compound; space group; theory; bulk modulus [GPa]
Ac5GaTe4; I4/m; r2SCAN; 49